Task: estimate the MACE-MPA-0 (machine-learned potential) result for Mo2TiTa in No. 35.
Answer: Hill shear modulus 66.78 GPa, Hill Young's modulus EH 180.4 GPa, Hill-averaged Poisson ratio 0.350, longitudinal sound velocity vl (polycrystalline) 5.247 km s⁻¹, polycrystalline transverse sound velocity 2.518 km s⁻¹ and Debye temperature from elastic constants 330.5 K